Simulation summary

| Compound | Space group | Case | Method | Remark | Result |
|---|---|---|---|---|---|
| beta-gallium oxide | C2/m, No. 12 | Cu_Ga, charge 0, spin 1, on the Ga site with 6 O at a mean 2.00 Å, about Cs symmetry, nucleus: O with 2 Ga at 1.83 Å and 1 Cu at 1.94 Å, 1.94 Å from the atom with the most spin | DD-PBE0 on HSE06 geometries | - | isotropic ¹⁷O hyperfine coupling a -39.2 MHz; axial ¹⁷O hyperfine coupling b (A∥ = a + 2b) -9.50 MHz; quadrupole coupling eQVzz/h of ¹⁷O 7.51 MHz; net spin on the atom (in its Voronoi cell) 0.105 electrons |
| F_O in a-In2O3 | - | at an O site originally bonded to In at 2.07 Å, In at 2.08 Å, In at 2.14 Å | HSE06 (relaxed in HSE06) | a learned potential made the glass; not checked against measurements; one site in one model | reaction energy of filling the O vacancy (negative if favourable) (from ½F2, charge 0 when empty and +1 when filled, Fermi level at the conduction band minimum) -5.04 eV; reaction energy of filling the O vacancy (negative if favourable) (from ½F2, charge +2 when empty and +1 when filled, Fermi level at the conduction band minimum) -4.02 eV |
| hydroxylated monoclinic HfO2(-111), with 2.3 terminal OH and 2.3 bridging OH per nm² | - | C atom (in C8H13HfO; bonded to 3 H and C) of the adsorbed product of the step O-H* + Hf(MeCp)2Me(OMe) → O-Hf(MeCp)Me(OMe)* + MeCpH, coverage 0.76 per nm² | r2SCAN on r2SCAN+rVV10 geometries | the product may have lower forms | Bader charge of C (ground state) 0.09 e; Bader charge of C (with the core hole, counting its charge) -1.10 e; adsorbate's gain of Bader electrons with the core hole (which overstates the charge transfer) 0.09 |
| alpha-quartz SiO2 | P3221 | Hf on Si's site next to interstitial H, charge 0, spin 1/2, about C1 symmetry, nucleus: O with 2 Si at 1.61 Å, 2.53 Å from the atom with the most spin | DD-PBE0 on HSE06 geometries | this charge is never the stable one | isotropic ¹⁷O hyperfine coupling a -4.68 MHz; axial ¹⁷O hyperfine coupling b (A∥ = a + 2b) -2.81 MHz; quadrupole coupling eQVzz/h of ¹⁷O -5.57 MHz; net spin on the atom (in its Voronoi cell) 0.013 electrons |
| a-InGaZnO4 at a low density of 5.53 g/cm³ | - | O atom (bonded to 1 In, 1 Ga and 1 Zn; 3.40 Å from the defect) at interstitial H (charge +1; as a hydroxyl; nearest metals Zn at 2.5 Å, In at 2.6 Å, Zn at 2.6 Å, Ga at 2.7 Å and Zn at 2.9 Å) | DFT-r2SCAN | not checked against measurements; a learned potential made the glass; the structure isn't a minimum in HSE06; includes a lasting rearrangement of the glass; without the cell's charged background, about 0.2 eV higher per unit of positive charge; with the core hole its sign may differ | initial-state O 1s binding-energy shift (relative to its element's mean in the defect-free film) -0.17 eV; initial-state O 1s binding-energy shift (relative to the same atom without the defect) 0.17 eV |
| gas-phase dissociation WOCl4(PMe3) → WCl4(PMe3) + O | - | - | PBE0-D3(BJ)//ωB97X-D3(BJ) | not checked against measurements | bond dissociation energy at 0 K 5.35 eV |
| 3R-molybdenum disulfide | - | Al_Mo | DFT-HSE06 | not checked against measurements | highest stable charge 0.00 e |
| C2H2(a) → CHC(a) + H(a) on the Co(0001) facet | - | - | harmonic transition-state theory on r2SCAN+rVV10//rev-vdW-DF2 | the same calculation in rev-vdW-DF2 missed its lab check on barriers | log10 of the forward rate constant in s⁻¹ (200 °C) 2.3; log10 of the forward rate constant in s⁻¹ (300 °C) 4.3; log10 of the forward rate constant in s⁻¹ (400 °C) 5.7; log10 of the backward rate constant in s⁻¹ (300 °C, per site at unit coverages) 6.2; log10 of the reaction probability per collision from the gas (300 °C) 0.0 |
| nickel monoaluminide | Pm-3m, No. 221 | Nb_Ni | PBEsol + defect scattering theory | not checked against measurements | residual resistivity in the dilute limit 19.6 μΩ cm per at.% |
| Si(OEt)4 adsorbed on Si0.5Ge0.5(100)-(2×1), with one Cl on each dimer atom | - | coverage 0.82 per nm², intact | r2SCAN+rVV10 | one random arrangement of the alloy | net Bader charge on the adsorbate 0.01 e; vacuum level shift on adsorption -0.16 eV |
| β-Si3N4(0001) termination carrying 6.0 NH2 + 6.0 NH per nm² | - | C atom (in C4H8O; bonded to H, O and C, and to N of the surface) of reacted butanal (turned into C4H10NO (with NH2 from the slab, on Si)), coverage 0.67 per nm² | r2SCAN ΔSCF on r2SCAN+rVV10 geometries | its lab check passed, but had no case like this; other products may be lower | core-level C 1s binding energy (from the vacuum level of the adsorbate-free surface, calibrated to one measured line) 291.46 eV |
| CH3CH(CH3)CHC(CH3)CH3 on Ru(10-11) | - | - | r2SCAN+rVV10//rev-vdW-DF2 | the same calculation in rev-vdW-DF2 missed its lab check on binding energies | harmonic free energy of adsorption at 10 Pa (200 °C) -0.49 eV; harmonic free energy of adsorption at 10 Pa (300 °C) -0.19 eV; harmonic free energy of adsorption at 10 Pa (400 °C) 0.11 eV |
| polar orthorhombic (Pca21) ZrO2 with Ca on 3.12% of the cation sites and compensating vacancies on 1.56% of the O sites | - | (001) film at +3% biaxial strain, one quasi-random Zr31CaO63 cell | HSE06 on r2SCAN+rVV10 geometries | not checked against measurements | calculated band gap (counting any defect levels) 4.99 eV |
| free pair of neutral silicon and iodine atoms | - | lowest electronic state found, relative to the separate atoms | scalar-relativistic MP2 | not checked against measurements | interaction energy (1.6 Å apart) 11.28 eV; interaction energy (1.8 Å apart) 2.622 eV; interaction energy (2 Å apart) -1.293 eV; interaction energy (2.2 Å apart) -2.847 eV |
| gas-phase ligand exchange Cu(Me-amd) + Si2H6 → CuH + CH3NC(CH3)N(CH3)SiH2SiH3 | - | Me-amd: N,N'-dimethylacetamidinate | transition-state theory with Eckart tunneling on ωB97M-V//ωB97X-D3(BJ) | not checked against measurements; overstated, as the saddle lies below the reactants; the pair may be trapped as a complex | log10 of the reaction probability per collision (100 °C, high-pressure limit) -0.1; log10 of the reaction probability per collision (200 °C, high-pressure limit) -0.5; log10 of the reaction probability per collision (300 °C, high-pressure limit) -1.3; log10 of the reaction probability per collision (400 °C, high-pressure limit) -2.1 |
| *SiHI3 → *SiHI2 + *I on TaSi2(10-12) (Si-terminated) | - | - | RPBE//rev-vdW-DF2 | the reactant is unbound in this method, so this means little | activation barrier from the adsorbed reactant 0.25 eV |
| tetragonal Hf0.5Zr0.5O2 (P42/nmc) with cation sites 3.12% occupied by Ge and O sites 1.56% vacant, uncompensated | - | stress-free, one quasi-random Zr16Hf15GeO63 cell | DFT (LDA) | not checked against measurements | calculated band gap (counting any defect levels) 2.77 eV |
| otherwise adsorbate-free In0.25Ga0.75N(10-10) surface | - | reaction Mg(C5H5)2(g) + NH2* → NH(MgC5H5)* + C5H6(g) (exchange with a surface group; the two bonds swap partners) at a surface Ga atom, a neighbouring N bears H, 1.39 nm² cell | HSE06-D3(BJ)//r2SCAN+rVV10 | not checked against measurements; one random arrangement of the alloy | reaction energy (from the separated reactants to the separated products) -0.50 eV; reaction energy (from the separated reactants to the adsorbed products, before desorption) -1.65 eV; desorption energy of the gaseous product 1.15 eV |
| SiF3⁻ + GeH3 channel of dissociative attachment to Si(GeH3)F3 in the gas phase | - | - | r2SCAN-D4//ωB97X-D3(BJ) | not checked against measurements | thermochemical threshold energy at 0 K 1.03 eV |
| Mo(NH2)I4 on β-Mo2N(001) with both Mo and N atoms in the terminating layer | - | - | optB88-vdW//rev-vdW-DF2 | the same calculation in rev-vdW-DF2 missed its lab check; some starts fell apart, so it may be short-lived | formation energy (against Mo(s), HI(g), NH3(g) and H2(g)) -8.38 eV |
| threefold-coordinated Ga atom with one dangling bond and three N neighbours, near the interface between Al2O3 and Al0.25Ga0.75N(0001) | - | 0.9 Å into the Al0.25Ga0.75N from interface 1, the Ga face, (0001), of Al0.25Ga0.75N against Al2O3, total charge 0, reaction: Ga• + H2 → Ga-H + H | DFT-HSE06 | one path at one site in one model; the end was held apart, and is no minimum; not checked against measurements | energy of the final state relative to the neutral dangling bond alone and H2 in the gas 1.50 eV |
| nickel disilicide | Fm-3m, No. 225 | isolated 0.62 nm thick (111) slab, 6 atomic layers, both faces Si-terminated and cut 0.78 Å above the next Ni layer, with 8 F atoms/nm² adsorbed in an ordered layer on the top face | DFT-r2SCAN | this method missed its lab check on elements' work functions | work function (mean of the top and bottom faces) 6.15 eV |
| a-In–Ga–Zn–O with cation ratio In:Ga:Zn = 4:1:1 | - | Ga atom (neighbours O at 1.88, 1.88, 1.89, 1.98 and 2.07 Å; nearest metal In at 3.03 Å), defect-free, quenched sample 1 | r2SCAN ΔSCF | not checked against measurements; a learned potential made the glass | core-level Ga 2p binding-energy shift (relative to its element's mean in the defect-free film) -0.19 eV |
| an adlayer of atomic Ti on Al-terminated Al3Ti(110) | - | 1.4 nm² cell | r2SCAN+rVV10//rev-vdW-DF2 | not checked against measurements; lies above a mixture of thinner and denser layers in rev-vdW-DF2; may include the slab's own magnetism; the program warned about an electronic state | mean formation energy per adsorbate (11.4 per nm², against Ti(s)) 0.26 eV |
| cyclo-CH2CH2CH2CHCH adsorbed on W(110) | - | - | detailed balance with unit sticking on rev-vdW-DF2 | this method missed its lab check on binding energies | log10 of the desorption rate constant in s⁻¹ (200 °C) -2.9; log10 of the desorption rate constant in s⁻¹ (300 °C) 0.7; log10 of the desorption rate constant in s⁻¹ (400 °C) 3.3 |
| *SiHCH3 → *CH3 + *SiH on the Si-terminated (111) facet of CoSi2 | - | - | rev-vdW-DF2 | - | C-Si distance in the transition state (breaking bond) 2.30 Å; magnitude of the transition state's imaginary frequency (rigid slab) 249 cm-1; net Bader charge on the adsorbate in the transition state -0.14 e; zero-point correction to the forward barrier -0.05 eV |
| an O vacancy holding one H in amorphous Ga-Zn oxide (Ga:Zn = 1:5) | - | Fermi level at the conduction band minimum, against ½O2 and ½H2 | HISS | a learned potential made the glass; not checked against measurements; some of its traps are shallow in r2SCAN, and may ionise in a larger cell | standard deviation over sites of the formation energy (charge -1) 0.34 eV |
| added oxygen atom in amorphous Ru70Ta30 | - | in one cell, at the most stable site, with nearby atoms Ta 2.10, Ta 2.16, Ta 2.16, Ta 2.18, Ru 2.28 Å away, without zero-point energy | PBEsol on rescaled r2SCAN geometries | not checked against measurements; a most stable site has a host atom moved to another place, and a lower one may have been missed; a learned potential made the glass | solution energy at the most stable site (per atom, from triplet O2 gas) -2.86 eV |
| solution-phase reaction NH2OH + Si(OH)(SiH3)3 → Si(OH)(ONH2)(SiH3)2 + SiH4 (solvent: water) | - | undissociated molecules at 1 mol/L in pure water, no explicit solvent | ωB97M-V/C-PCM//B3LYP-D4 | checked against only a few measurements | Gibbs energy of reaction at 25 °C -93.4 kJ/mol |
| gas-phase dissociative ionization e⁻ + TiF3(NMe2) → TiF3 + NMe2⁺ + 2 e⁻ | - | - | B2GP-PLYP-D3(BJ)//ωB97X-D3(BJ) | not checked against measurements; a ground state's spin is unsure; the ion is taken intact, though it has a lower isomer | thermochemical threshold energy at 0 K 12.11 eV |
| rhombohedral antimony telluride | R-3m, No. 166 | Ga_Sb | DD-RSH-CAM | a further charge may be stable; a charge may not be stable; this method missed its lab check | lowest stable charge -2 e |
| bare TiSi2(001) in the C54 phase | - | MoO2Cl2 adsorbed on a full inhibitor layer of (dimethylamino)trimethylsilane (bound by SiMe3(NMe2) → SiC3H9* + C2H6N*; 1.3 per nm²), less one molecule per cell,, 1.57 nm² cell, gas at 10 Pa | transition-state theory on rev-vdW-DF2//r2SCAN+rVV10 | not checked against measurements; its electronic state is in doubt; the slab has a lower form; with estimated vibrations | log10 of the equilibrium fractional coverage by the intact molecule, ignoring reactions (400 °C) 0.0 |